We ran HSE06 hybrid DFT on a (001) slab of Zr2Zn3 intermetallic (Cmcm) (8.4 Å film) (remark: doubtful: it includes the strain energy of another functional's geometry) and found that its surface energy γ is 1.69 J m⁻².
We ran r2SCAN meta-GGA on Au substituting for Ni in Rh3NiZn4 (P4/mmm) (1 in 4) and found that its substitution energy E_sub is 0.00 eV.
We ran HSE06 hybrid DFT on Ga_Sn in hafnium tin platinum selenide HfSnPt2Se8 (P-1) (1 in 4) and found that its DOS near EF (about ±0.4 eV) is 0.127 states/eV per atom.
We ran r2SCAN meta-GGA on LaNa2SbTe3S (Pm) and found that its bulk modulus B is 28 GPa.
We ran GGA-PBEsol on Au substituting for Ni (site 3 of 4) in CoPdNi (P3m1) (25% Au) and found that its DOS near EF (about ±0.4 eV) is 1.099 states/eV per atom, its near-EF spin polarization is -56.62 %, its total magnetic moment per cell is 10.02 μB and its largest on-site spin moment is 1.892 μB.
We ran HSE06 hybrid DFT on a (110) slab of PtIn5 intermetallic (I4/mcm) (3.5 Å film) and found that its computed energy gap is 0.00 eV.
We ran GGA-PBEsol on v_Si^0 in ytterbium rhodium silicide YbRh2Si2 (I4/mmm) (25-atom cell) (remark: doubtful) and found that its DOS near EF (about ±0.4 eV) is 2.710 states/eV per atom.
When Al_W^0 in WMoCuAl5 intermetallic (P4/mmm) (32-atom cell) is calculated with GGA-PBEsol, the DOS near EF (about ±0.4 eV) is 0.339 states/eV per atom.
We ran GGA-PBEsol on the barium strontium lead telluride BaSr7Pb2Te10 (Amm2) and found that its electron effective mass is 0.18 m0.
We ran DFT-LDA on SnSrSeTe (Pmm2) and found that its computed widest gap in the density of states around EF is 0.459 eV and its computed energy of the lowest unoccupied state relative to the highest occupied state is 0.459 eV.
When v_Sn^0 in tin silicide SnSi11 (C222) (48-atom cell, Si-rich) is calculated with r2SCAN meta-GGA, the formation enthalpy is 4.14 eV.
When the (100) surface of PrTeCl (P4/nmm) (6.6 Å film) is calculated with PBEsol+SOC, the largest on-site spin moment is 1.988 μB and the magnitude of the largest atomic orbital magnetic moment is 1.615 μB.
When the (110) surface of Sc2FeIn (P4/mmm) (4.5 Å film) is calculated with r2SCAN meta-GGA, the surface energy γ is 1.34 J m⁻².
When a (010) slab of scandium bismuth selenide ScBiSe3 (P21/m) (7.9 Å film) is calculated with HSE06 hybrid DFT, the VBM depth below vacuum is 6.10 eV.
When Pd2AuBi4 intermetallic (R-3m) is calculated with GGA-PBEsol, the DOS near EF (about ±0.2 eV) is 0.417 states/eV per atom.
We ran HSE12s on As_Si (site 1 of 2) in strontium calcium gold silicide SrCaAuSi3 (Fmmm) (1 in 12) and found that its DOS near EF (about ±0.4 eV) is 0.194 states/eV per atom.
When CuNi5Ag6Al4 intermetallic (Fmm2) is calculated with EAM (force field), the V/N is 15.2 A^3/atom.
When a (10-10) slab of manganese zinc carbide Mn2ZnC (P63/mmc) (7.3 Å film) is calculated with GGA-PBEsol, the electron work function is 4.01 eV.
We ran MACE-MPA-0 (machine-learned potential) on Pb_Ag in hcp Ag (1 in 36) and found that its substitution energy E_sub is 0.34 eV.
We ran HSE06 hybrid DFT on the zirconium vanadium germanide Zr3V2Ge3 (P63/mcm) and found that its DOS near EF (about ±0.4 eV) is 0.437 states/eV per atom.
When the barium calcium lead selenide Ba2CaPbSe4 (P2/m) is calculated with DD-r2SCANH, the computed energy gap is 3.08 eV.
When the (100) surface of Ca3Pt2Au (Cmmm) (9.8 Å film) is calculated with optPBE-vdW, the computed energy gap is 0.00 eV.
We ran GGA-PBEsol on Au substituting for Pd (next to 6 Ag, 2 In and 3 Ni) in PdNiAgIn2 (P3m1) (1 in 6) and found that its DOS near EF (about ±0.4 eV) is 0.480 states/eV per atom.
When v_Te^0 (site 2 of 2) in ordered ZnS0.5Te0.5 (R3m) (32-atom cell, from the pure elements) is calculated with SCAN+rVV10 (remark: doubtful: it includes the strain energy of another functional's geometry), the formation enthalpy is 3.09 eV.